When off-center F_Mo in Mo3Al (Pm-3n, no. 223) is calculated with r²SCAN, the defect relaxation volume (216-site supercell) is 1.1 Å^3, the d_min(defect–Al) is 1.87 Å and the Δr(F), displacement of the defect atom from the site centre is 1.14 Å. When randomly distributed B interstitials in Rh (Fm-3m, no. 225) (2.9 per 100 lattice sites) is calculated with LDA on PBEsol geometries, the density of states at the Fermi level is 1.2 states/(eV atom). We ran LAK on Li5In4 (P-3m1, no. 164) (r2SCAN structure) and found that its v_F (Fermi-surface average) is 10.7 ×10⁵ m/s. When the reaction O-SiH(NMe2)2* → O-SiH(NMeCH2)* + HNMe2 (hydrogen transfer between ligands; following O-H* + SiH(NMe2)3 → O-SiH(NMe2)2* + HNMe2; the grafted Si is bonded to one O of the surface) on α-cristobalite SiO2(101) with 4.9 single silanols per nm² (1.63 nm² cell) is calculated with HSE06-D3(BJ)//r2SCAN+rVV10 (remark: not checked against measurements; a lower path may exist; other bonds change too), the energy barrier of the reverse surface reaction, from adsorbed products is 1.18 eV. When the Li–Al pair (neutral atoms, isolated) (lowest electronic state found, positive if the Al end is positive) is calculated with scalar-relativistic r2SCAN, the dipole moment with the atoms 0.25 Å apart is -1.93 D, the dipole moment with the atoms 0.3 Å apart is -1.42 D, the dipole moment with the atoms 0.35 Å apart is -0.71 D, the dipole moment with the atoms 0.4 Å apart is -0.25 D, the dipole moment with the atoms 0.45 Å apart is -0.02 D and the dipole moment with the atoms 0.5 Å apart is 0.03 D. We ran r²SCAN on an ordered alloy with Ga substituting for 1 of 8 Al atoms in AlN (P6_3mc, no. 186) (wurtzite structure, neutral Al7GaN8 cell of symmetry P3m1, in tension along [0001], other stresses relaxed) and found that its transverse strain perpendicular to the loading direction and to [2-1-10] at 15% tensile strain is -1.3 %, its transverse strain perpendicular to the loading direction and to [2-1-10] at 16.2% tensile strain is -1.2 % and its transverse strain perpendicular to the loading direction and to [2-1-10] at 17.5% tensile strain is -1.1 %. When AlClI3* → AlClI2* + I* on Al/Sc-terminated Al3Sc(111) is calculated with r2SCAN+rVV10//rev-vdW-DF2 (remark: this method puts whole depositions too far uphill), the ΔE of reaction with adsorbates at infinite separation is -0.85 eV. We ran r2SCAN ΔSCF on the hydrogen-oxygen pair (H(i)–O(i)) in monoclinic ZrO2 (P2_1/c, no. 14) (charge +1, on the O site with 3 Zr at 2.05 to 2.16 Å, atom: O with 1 H at 0.98 Å, 3 Zr at 2.20 to 2.31 Å and 2 O at 2.54 to 2.57 Å, 1.0 Å from the defect) (remark: such values missed their lab check) and found that its O 1s core-level shift relative to the same site in the perfect crystal is 2.25 eV, its O 1s core-level binding energy shift relative to the average over O sites in the perfect crystal is 2.03 eV, its O 1s BE shift due to initial-state effects, relative to the same lattice site in the pristine bulk is 1.51 eV and its screening contribution to the O 1s binding-energy shift with respect to the corresponding site in the pristine crystal is 0.74 eV. We ran r²SCAN on the Σ51 (117)[1-10] symmetric tilt grain boundary in CsCl-type RuAl (remark: not checked against measurements) and found that its grain boundary energy (γ_gb) is 1.546 J m-2 and its excess volume per unit interface area is 0.19 Å. When ZrIr (Cmcm) is calculated with r2SCAN+SOC + Boltzmann transport (remark: the same calculation in r2SCAN missed its lab check), the a-axis phonon-limited resistivity at 373 K is 10.9 uOhm cm, the b-axis phonon-limited resistivity at 373 K is 70.9 uOhm cm, the c-axis phonon-limited resistivity at 373 K is 23.7 uOhm cm and the directionally averaged electron-phonon resistivity at 373 K is 20.2 uOhm cm. When the phosphorus-vacancy pair (P(Ge)–V(Ge)) in Ge (at the measured lattice, charge -3, atom: P with 3 Ge at 2.38 to 2.39 Å, part of the defect) is calculated with r2SCAN ΔSCF (remark: such values missed their lab check, which had only other elements; one k-point can split like atoms by about 0.3 eV), the P 2p core-level binding energy shift relative to substitutional P on the Ge site in charge state +1 is -1.58 eV, the initial-state P 2p binding-energy shift with respect to the P_Ge defect with charge +1 is -1.68 eV and the final-state screening term in ΔE_B(P 2p) relative to P_Ge(q = +1) is 0.10 eV. We ran r2SCAN+rVV10 on the band of the O-H stretch of OH bonded to two Al (the lower in wavenumber of 2 such; 3 modes per cell) at the reacting site before the step O-H* + MoF6 → O-MoF5* + HF on hydroxylated α-Al2O3(0001) with a bridging OH density of 15.3 nm⁻² (1.4 nm² cell) (remark: such values missed their lab check in r2SCAN+rVV10) and found that its intensity-weighted average harmonic wavenumber is 3806 cm⁻¹, its anharmonic wavenumber estimated from a Morse potential is 3619 cm⁻¹ and its harmonic frequency with H replaced by D is 2769 cm⁻¹.